{"compound": "monoclinic ZrO2", "space_group": "P21/c", "system": "Pd on Zr's site, charge +1, spin 1/2, about C1 symmetry, nucleus: Zr with 7 O at 2.04 to 2.30 Å, 4.78 Å from the atom with the most spin", "method": "DD-PBE0 on HSE06 geometries", "remark": "hardly checked against measurements for such a metal; a lower, rearranged state exists; the isotropic part lacks core polarization", "anisotropic component (A∥ − A_iso)/2 of the ⁹¹Zr hyperfine tensor [MHz]": -0.60}